| formula | system | functional | remark | ¹¹⁵In HFC tensor principal value closest to zero [MHz] | indium-115 hyperfine tensor eigenvalue with the second-largest absolute value [MHz] | ¹¹⁵In hyperfine A-tensor eigenvalue with the largest absolute value [MHz] |
|---|---|---|---|---|---|---|
| bixbyite In2O3 | carbon-hydrogen pair (C_O–H_i), charge 0, spin 1/2, about C1 symmetry, nucleus: In with 5 O at 2.15 to 2.26 Å, 1 C at 2.16 Å and 1 H at 2.41 Å, 2.16 Å from the atom with the most spin | HSE06 | this charge is never the stable one; the isotropic part lacks core polarization | -63.5 | -99.5 | -102 |